Calculated properties

Compound, Case, Method, Remark, Result
a-InGaZnO4 obtained at a quenching rate of 3 K ps⁻¹, "O atom (bonded to 2 In and 2 Ga; 2.11 Å from the defect) at an O vacancy holding two H (charge 0; as two H on metals; the missing O was bonded to 3 Ga; nearest metals Ga at 1.6 Å, Ga at 2.1 Å, Ga at 2.8 Å, Ga at 2.9 Å and Zn at 3.3 Å)", LAK on r2SCAN geometries, such values missed their lab check; a learned potential made the glass; includes a lasting rearrangement of the glass, ¹⁷O quadrupolar coupling constant C_Q -2.14 MHz
amorphous indium gallium zinc oxide with an atomic ratio of In:Ga:Zn = 1:1:2, "O atom (bonded to 1 In, 1 Ga and 2 Zn; 3.09 Å from the defect) at an O vacancy (charge 0; the missing O was bonded to 1 Ga and 2 Zn; nearest metals Ga at 1.5 Å, Zn at 1.6 Å, Zn at 2.0 Å, Zn at 3.5 Å and Zn at 3.6 Å)", r2SCAN, such values missed their lab check; a learned potential made the glass, ¹⁷O quadrupolar coupling constant C_Q -2.91 MHz; electric field gradient asymmetry parameter 0.53
amorphous indium gallium zinc oxide with an atomic ratio of In:Ga:Zn = 4:2:3, "O atom (bonded to 3 In; 3.19 Å from the defect) at interstitial H (charge -1; as a hydroxyl; nearest metals In at 2.6 Å, In at 2.7 Å, In at 2.8 Å, In at 2.8 Å and Zn at 3.1 Å)", HSE06 on r2SCAN geometries, "such values missed their lab check; a learned potential made the glass; it may ionize in a larger cell; metals trap two of the electrons, and in HSE06 such forms are almost never as stable as charge +1; includes a lasting rearrangement of the glass; the sign means little, as η is near 1", ¹⁷O quadrupolar coupling constant C_Q 4.08 MHz
amorphous indium-gallium oxide (2:1 In:Ga), "O atom (neighbours Ga at 1.90 Å (which has 5 O), Ga at 1.99 Å (4 O), In at 2.13 Å (6 O), In at 2.43 Å (6 O); 2.79 Å from the defect) at an O vacancy (charge +2; the missing O was bonded to 1 In and 2 Ga; nearest metals Ga at 2.3 Å, Ga at 2.4 Å, In at 2.4 Å, Ga at 3.1 Å and Ga at 3.1 Å)", LAK on r2SCAN geometries, such values missed their lab check; a learned potential made the glass; the structure isn't a minimum in HSE06; includes a lasting rearrangement of the glass, ¹⁷O quadrupolar coupling constant C_Q -3.23 MHz; electric field gradient asymmetry parameter 0.42
amorphous indium gallium zinc oxide with an atomic ratio of In:Ga:Zn = 3:1:2, "O atom (bonded to 1 In, 1 Ga and 1 Zn at 1.87 to 2.09 Å), no defects, quench #1", r2SCAN, such values missed their lab check; a learned potential made the glass, ¹⁷O quadrupolar coupling constant C_Q 6.24 MHz; electric field gradient asymmetry parameter 0.54
amorphous indium gallium zinc oxide with an atomic ratio of In:Ga:Zn = 2:2:1, "O atom (bonded to 2 In, 1 Ga and 1 Zn; 3.39 Å from the defect) at interstitial H (charge -1; as H on metal; nearest metals Zn at 1.6 Å, In at 2.1 Å, Ga at 2.7 Å, In at 2.8 Å and In at 3.3 Å)", LAK on r2SCAN geometries, such values missed their lab check; a learned potential made the glass; usually not the lowest form at this charge; includes a lasting rearrangement of the glass, ¹⁷O quadrupolar coupling constant C_Q 1.97 MHz
amorphous indium gallium zinc oxide with an atomic ratio of In:Ga:Zn = 10:1:1, "O atom (bonded to 4 In; 2.85 Å from the defect) at an O vacancy holding one H (charge -1; as H on metal; the missing O was bonded to 4 In; nearest metals In at 2.2 Å, In at 2.2 Å, In at 2.2 Å, In at 2.3 Å and In at 3.6 Å)", LAK on r2SCAN geometries, "such values missed their lab check; a learned potential made the glass; it may ionize in a larger cell; metals trap two of the electrons, and in HSE06 such forms are almost never as stable as charge +1", ¹⁷O quadrupolar coupling constant C_Q 2.33 MHz
amorphous In-Ga oxide (In:Ga = 3:1), "O atom (bonded to 4 In at 2.10 to 2.21 Å), defect-free, quenched sample 2", r2SCAN, such values missed their lab check; a learned potential made the glass, ¹⁷O quadrupolar coupling constant C_Q 1.48 MHz; electric field gradient asymmetry parameter 0.32
amorphous indium-zinc oxide (1:1 In:Zn), "O atom (bonded to 2 In and 2 Zn; 3.33 Å from the defect) at an O vacancy (charge 0; the missing O was bonded to 1 In and 3 Zn; nearest metals In at 1.7 Å, Zn at 1.7 Å, Zn at 1.7 Å, Zn at 2.6 Å and Zn at 3.3 Å)", HSE06 on r2SCAN geometries, such values missed their lab check; a learned potential made the glass, ¹⁷O quadrupolar coupling constant C_Q 1.65 MHz
amorphous gallium-zinc oxide (5:1 Ga:Zn), "O atom (bonded to 2 Ga and 1 Zn; 3.01 Å from the defect) at an O vacancy (charge +2; the missing O was bonded to 2 Ga and 2 Zn; nearest metals Ga at 2.2 Å, Ga at 2.4 Å, Zn at 2.5 Å, Zn at 2.7 Å and Ga at 3.0 Å)", r2SCAN, such values missed their lab check; a learned potential made the glass; includes a lasting rearrangement of the glass, ¹⁷O quadrupolar coupling constant C_Q -5.43 MHz; electric field gradient asymmetry parameter 0.75
amorphous indium gallium zinc oxide with an atomic ratio of In:Ga:Zn = 5:1:6, "O atom (bonded to 3 In; 3.08 Å from the defect) at an O vacancy (charge +2; the missing O was bonded to 2 In and 2 Zn; nearest metals In at 2.5 Å, Zn at 2.6 Å, Zn at 2.6 Å, Zn at 2.6 Å and In at 2.7 Å)", LAK on r2SCAN geometries, "such values missed their lab check; a learned potential made the glass; the sign means little, as η is near 1", ¹⁷O quadrupolar coupling constant C_Q -3.21 MHz